First-principles data

With MACE-MPA-0 (machine-learned potential), we obtain for the (110) facet of BYNO (Ba2YNbO6) (space group Fm-3m) (12.0-Å-thick slab) a surface energy γ of 1.2 J/m2.
Calculations on CsCl-type AlFe (110) (6.0-Å-thick slab) with PET-OMat-S (machine-learned potential) yield a surface energy γ of 2.0 J/m2.
Calculations on Ga2SbBi (11-20) (space group R3m) (6.7-Å-thick slab) with GGA-PBE yield a surface energy γ of 0.4 J/m2.
Calculations on Nb2AsP (010) (space group Pc) (14.3-Å-thick slab) with WC (remark: doubtful: it includes the strain energy of another functional's geometry) yield a surface energy γ of 2.2 J/m2.
With GGA-PBE, we obtain for the (101) surface of Co2NiSi6 (space group I4/mmm) (11.1 Å film) a surface energy γ of 1.6 J/m2.
With GGA-PBE, we obtain for La2Sb (100) (space group I4/mmm) (4.6-Å-thick slab) (remark: doubtful: it includes the strain energy of another functional's geometry) a surface energy γ of 0.9 J/m2.
With MACE-MPA-0 (machine-learned potential), we obtain for the (110) surface of B2 MgLa (space group Pm-3m) (16.8 Å film) a surface energy γ of 0.7 J/m2.
Calculations on Pd2GaSb (100) (space group Pmn21) (7.4-Å-thick slab) with r²SCAN (remark: doubtful: it includes the strain energy of another functional's geometry) yield a surface energy γ of 1.0 J/m2.
With AM05, we obtain for C14 Laves phase BaMg2 (10-10) (16.8-Å-thick slab) (remark: doubtful: it includes the strain energy of another functional's geometry) a surface energy γ of 0.7 J/m2.
With GGA-PBEsol, we obtain for PdNiSi2 (100) (space group Pmn21) (10.2-Å-thick slab) a surface energy γ of 1.8 J/m2.
With r2SCAN+rVV10, we obtain for the (110) facet of lead telluride (PbTe) (space group Fm-3m) (4.5-Å-thick slab) a surface energy γ of 0.3 J/m2.
With PBE+D3, we obtain for the (001) facet of magnesium telluride (MgTe) (space group Fm-3m) (17.9-Å-thick slab) (remark: doubtful: it includes the strain energy of another functional's geometry) a surface energy γ of 0.4 J/m2.
Calculations on eta2-AlCu (100) (13.9-Å-thick slab) with r²SCAN yield a surface energy γ of 1.5 J/m2.
Calculations on C40 tantalum disilicide (0001) (6.6-Å-thick slab) with r2SCAN+rVV10 (remark: doubtful: it includes the strain energy of another functional's geometry) yield a surface energy γ of 2.7 J/m2.
Calculations on the (100) facet of aluminum antimonide (AlSb) (space group I-4m2) (8.2-Å-thick slab) with PW91 (remark: doubtful: it includes the strain energy of another functional's geometry) yield a surface energy γ of 0.5 J/m2.
Calculations on Hf3TiC2N2 (110) (space group P4mm) (9.1-Å-thick slab) with PET-OMAD-S (machine-learned potential) yield a surface energy γ of 1.5 J/m2.
Calculations on TaNbCN (11-20) (space group P3m1) (6.0-Å-thick slab) with DFT-LDA (remark: doubtful: it includes the strain energy of another functional's geometry) yield a surface energy γ of 3.5 J/m2.
Calculations on ScIn2Al3N6 (10-10) (space group P31m) (9.8-Å-thick slab) with PET-OMAD-S (machine-learned potential) yield a surface energy γ of 1.5 J/m2.
With CHGNet 0.3.0 (machine-learned potential), we obtain for the (0001) surface of Mo3InSe3 (space group P63/m) (6.7 Å film) a surface energy γ of 0.6 J/m2.
With r2SCAN+rVV10, we obtain for NiRu (101) (space group P4/mmm) (10.5-Å-thick slab) (remark: doubtful: it includes the strain energy of another functional's geometry) a surface energy γ of 2.6 J/m2.
Calculations on AgNiAl (110) (space group I4mm) (10.6-Å-thick slab) with optB88-vdW (remark: doubtful: it includes the strain energy of another functional's geometry) yield a surface energy γ of 1.4 J/m2.
Calculations on W4Re (100) (space group C2/m) (19.4-Å-thick slab) with GGA-PBE yield a surface energy γ of 3.5 J/m2.
With SevenNet-l3i5 (machine-learned potential), we obtain for MgRuN2 (11-20) (space group R3m) (4.9-Å-thick slab) a surface energy γ of 0.7 J/m2.
With r²SCAN, we obtain for TiVC2 (110) (space group P4/mmm) (10.5-Å-thick slab) a surface energy γ of 1.5 J/m2.
Calculations on Pb2CGe (10-10) (space group P63mc) (7.1-Å-thick slab) with GGA-PBE yield a surface energy γ of 0.4 J/m2.
Calculations on WMo (100) (space group Cmmm) (7.9-Å-thick slab) with GGA-PBEsol yield a surface energy γ of 4.0 J/m2.
Calculations on FeB-type titanium monosilicide (100) (9.7-Å-thick slab) with MACE-MPA-0 (machine-learned potential) yield a surface energy γ of 2.3 J/m2.
Calculations on baddeleyite-type hafnium oxide (001) (5.2-Å-thick slab) with r2SCAN+D3(BJ) yield a surface energy γ of 1.7 J/m2.
With GGA-PBEsol, we obtain for LaYV2O8 (100) (space group I-4m2) (7.3-Å-thick slab) a surface energy γ of 0.5 J/m2.
With SevenNet-l3i5 (machine-learned potential), we obtain for WSiC2 (11-20) (space group P63mc) (7.8-Å-thick slab) a surface energy γ of 2.6 J/m2.
With GGA-PBEsol, we obtain for Pt2GeSi (010) (space group Pmc21) (18.0-Å-thick slab) a surface energy γ of 1.9 J/m2.
Calculations on the (001) facet of titanium (Ti) (space group Fm-3m) (8.2-Å-thick slab) with MEAM (force field) yield a surface energy γ of 2.5 J/m2. As measured, Ti (P63/mmc) has a mean surface energy of 1.7 J/m².